DFT results

* monoclinic NaCaBeF$_{5}$ in No. 15: r2SCAN meta-GGA average electron effective mass 0.63 mₑ
* rhombohedral Li$_{4}$Y$_{3}$SbSe$_{8}$ in No. 166: r2SCAN meta-GGA average electron effective mass 0.61 mₑ
* monoclinic BiPaS$_{4}$ in No. 10: r2SCAN+rVV10 average electron effective mass 2.70 mₑ
* monoclinic K$_{3}$HoAc$_{2}$Se$_{6}$ in No. 12: r2SCAN+rVV10 average electron effective mass 0.56 mₑ
* 6H-Ba$_{3}$LuRu$_{2}$O$_{9}$: r2SCAN meta-GGA average electron effective mass 9.90 mₑ
* CsRbHgF₆ in P3m1, trigonal: r2SCAN meta-GGA average electron effective mass 13.00 mₑ
* monoclinic CaAg$_{4}$Cl$_{6}$ in No. 8: r2SCAN+rVV10 average electron effective mass 0.37 mₑ
* rhombohedral CuCoO$_{3}$ in No. 148: r2SCAN+U average electron effective mass 6.10 mₑ